Calculated properties

Crystal & Symmetry & System & Functional & Remark & Result & lab value \\
\hline
LiSr & Pm-3m & - & PBEsol+D3(BJ) & - & mean density of states in a window of roughly ±0.2 eV centred on E$_F$ 1.066 states/eV per atom; avg. Fermi velocity v$_F$ 4.489 10⁵ m/s; unscreened plasma energy averaged over polarisation directions 4.696 eV; directionally averaged resistivity–mean free path product 11.76 10⁻¹⁶ Ω m² & - \\
fcc Au & - & (110)-plane biaxial strain: +3%, cell clamped out of plane & DFT (r2SCAN) & - & mean density of states in a window of roughly ±0.2 eV centred on E$_F$ 0.279 states/eV per atom; avg. Fermi velocity v$_F$ 14.06 10⁵ m/s; unscreened plasma energy averaged over polarisation directions 8.898 eV; directionally averaged resistivity–mean free path product 8.839 10⁻¹⁶ Ω m²; average in-plane stress (σ$_{xx}$ + σ$_{yy}$)/2 (tensile > 0) 7.705 GPa & unstrained Au (Fm-3m): plasma energy = 9 eV (Drude, interband term separate) \\
rhombohedral Sb & R-3m & P = 0.5 GPa & DFT (PBEsol) & doubtful & mean density of states in a window of roughly ±0.2 eV centred on E$_F$ 0.088 states/eV per atom; unscreened plasma energy averaged over polarisation directions 2.565 eV; intraband plasma energy for polarisation parallel to the basal plane 2.833 eV; directionally averaged resistivity–mean free path product 70.01 10⁻¹⁶ Ω m²; ab-plane ρ × λ 59.24 10⁻¹⁶ Ω m²; ρλ figure of merit for c-axis transport 110.0 10⁻¹⁶ Ω m² & - \\
Ga$_3$Pt$_2$ & P-3m1 & (0001)-plane biaxial strain: +1.5%, cell clamped out of plane & DFT (PBEsol) & - & mean density of states in a window of roughly ±0.2 eV centred on E$_F$ 0.228 states/eV per atom; unscreened plasma energy averaged over polarisation directions 5.053 eV; intraband plasma energy for polarisation parallel to the basal plane 5.465 eV; ω$_p$ ∥ c 4.110 eV; directionally averaged resistivity–mean free path product 17.31 10⁻¹⁶ Ω m²; ab-plane ρ × λ 15.28 10⁻¹⁶ Ω m² & - \\
CaNi$_2$Si$_2$ & I4/mmm & - & DFT (r2SCAN) & - & mean density of states in a window of roughly ±0.2 eV centred on E$_F$ 0.549 states/eV per atom; unscreened plasma energy averaged over polarisation directions 5.538 eV; intraband plasma energy for polarisation parallel to the basal plane 5.570 eV; ω$_p$ ∥ c 5.473 eV; directionally averaged resistivity–mean free path product 9.374 10⁻¹⁶ Ω m²; ab-plane ρ × λ 8.643 10⁻¹⁶ Ω m² & - \\
CuGaTi$_2$ & I4/mmm & - & DFT (PBE) & - & mean density of states in a window of roughly ±0.2 eV centred on E$_F$ 1.082 states/eV per atom; avg. Fermi velocity v$_F$ 3.177 10⁵ m/s & - \\
CuLi$_2$Pb & F-43m & - & rVV10 & - & mean density of states in a window of roughly ±0.2 eV centred on E$_F$ 0.274 states/eV per atom; avg. Fermi velocity v$_F$ 9.748 10⁵ m/s & - \\
Au$_5$Pd & R32 & - & DFT (r2SCAN) & - & mean density of states in a window of roughly ±0.2 eV centred on E$_F$ 0.292 states/eV per atom; unscreened plasma energy averaged over polarisation directions 7.631 eV; intraband plasma energy for polarisation parallel to the basal plane 7.971 eV; ω$_p$ ∥ c 6.903 eV; directionally averaged resistivity–mean free path product 9.638 10⁻¹⁶ Ω m²; ab-plane ρ × λ 8.968 10⁻¹⁶ Ω m² & - \\
Cu$_2$La & P6/mmm & - & optB88-vdW & - & mean density of states in a window of roughly ±0.2 eV centred on E$_F$ 0.621 states/eV per atom; avg. Fermi velocity v$_F$ 5.396 10⁵ m/s & - \\
C$_2$TaZr & P4/mmm & - & DFT (r2SCAN) & - & mean density of states in a window of roughly ±0.2 eV centred on E$_F$ 0.269 states/eV per atom; avg. Fermi velocity v$_F$ 8.054 10⁵ m/s; unscreened plasma energy averaged over polarisation directions 6.487 eV; intraband plasma energy for polarisation parallel to the basal plane 6.351 eV; ω$_p$ ∥ c 6.749 eV; directionally averaged resistivity–mean free path product 10.01 10⁻¹⁶ Ω m² & - \\
BaSi & Cmcm & - & DFT (PBE) & - & mean density of states in a window of roughly ±0.2 eV centred on E$_F$ 0.328 states/eV per atom; avg. Fermi velocity v$_F$ 3.263 10⁵ m/s & - \\
TaW$_2$ & I4/mmm & - & r²SCAN+rVV10 & - & mean density of states in a window of roughly ±0.2 eV centred on E$_F$ 0.382 states/eV per atom; avg. Fermi velocity v$_F$ 7.794 10⁵ m/s & - \\
PtGe & P63/mmc & on the lattice of PtSn & revPBE & - & mean density of states in a window of roughly ±0.2 eV centred on E$_F$ 0.531 states/eV per atom; avg. Fermi velocity v$_F$ 6.809 10⁵ m/s & - \\
BaSn$_5$ & P6/mmm & at the lattice parameters of BaAu$_5$ & DFT (PBE) & - & mean density of states in a window of roughly ±0.2 eV centred on E$_F$ 0.507 states/eV per atom & - \\
MoNTa & P3m1 & - & DFT (PBE) & - & mean density of states in a window of roughly ±0.2 eV centred on E$_F$ 0.612 states/eV per atom; avg. Fermi velocity v$_F$ 5.552 10⁵ m/s & - \\
ZnLa & Pm-3m & - & DFT (PBEsol) & - & mean density of states in a window of roughly ±0.2 eV centred on E$_F$ 0.993 states/eV per atom; avg. Fermi velocity v$_F$ 4.281 10⁵ m/s; Hill shear modulus 27.02 GPa; VRH-averaged elastic modulus E 69.15 GPa; elastic stiffness coefficient c$_{11}$ 72.82 GPa; elastic stiffness coefficient c$_{12}$ 42.01 GPa & - \\
ordered Ta$_{0.75}$Nb$_{0.25}$C & Pm-3m & - & DFT (PBE) & doubtful & mean density of states in a window of roughly ±0.2 eV centred on E$_F$ 0.324 states/eV per atom & - \\
AgAlCu & F-43m & - & DFT-LDA & - & mean density of states in a window of roughly ±0.2 eV centred on E$_F$ 0.377 states/eV per atom; avg. Fermi velocity v$_F$ 11.59 10⁵ m/s & - \\
Al$_3$Ta & Cmmm & at the lattice parameters of TaW$_3$ & DFT (PBEsol) & - & mean density of states in a window of roughly ±0.2 eV centred on E$_F$ 0.475 states/eV per atom; avg. Fermi velocity v$_F$ 6.487 10⁵ m/s; unscreened plasma energy averaged over polarisation directions 6.421 eV; directionally averaged resistivity–mean free path product 9.158 10⁻¹⁶ Ω m² & - \\
rutile O$_2$Ru & - & - & DFT (PBEsol) & - & mean density of states in a window of roughly ±0.2 eV centred on E$_F$ 0.573 states/eV per atom; Hill shear modulus 97.15 GPa; VRH-averaged elastic modulus E 261.7 GPa; elastic stiffness coefficient c$_{11}$ 314.2 GPa; elastic stiffness coefficient c$_{12}$ 270.8 GPa; elastic stiffness coefficient c$_{13}$ 217.3 GPa & - \\
CsCl-type AgSc & - & - & DFT (PBE) & - & mean density of states in a window of roughly ±0.2 eV centred on E$_F$ 0.845 states/eV per atom; avg. Fermi velocity v$_F$ 4.381 10⁵ m/s & - \\
rock-salt ZrC & Fm-3m & at 16 GPa & SCAN & - & mean density of states in a window of roughly ±0.2 eV centred on E$_F$ 0.130 states/eV per atom & - \\
rock-salt LaS & - & P = 0.5 GPa & DFT (r2SCAN) & - & mean density of states in a window of roughly ±0.2 eV centred on E$_F$ 0.546 states/eV per atom; avg. Fermi velocity v$_F$ 7.321 10⁵ m/s; unscreened plasma energy averaged over polarisation directions 5.859 eV; directionally averaged resistivity–mean free path product 11.23 10⁻¹⁶ Ω m² & - \\
LiMgPdSn & F-43m & - & DFT (r2SCAN) & - & mean density of states in a window of roughly ±0.2 eV centred on E$_F$ 0.259 states/eV per atom; avg. Fermi velocity v$_F$ 10.14 10⁵ m/s & - \\